Computed values

compound  symmetry  case  theory  remark  result
RuIn2  P4/mmm, No. 123  In_{Ru}^0 defect, supercell of 24 atoms, under indium-rich conditions  TPSS  doubtful: it includes the strain energy of another functional's geometry  E_f 2.0 eV
(3 1 1)-oriented L12 MnPt3 surface  Pm-3m, No. 221  d_slab = 7.0 Å  DFT-HSE06  doubtful: it includes the strain energy of another functional's geometry  surface formation energy 2.1 J m⁻²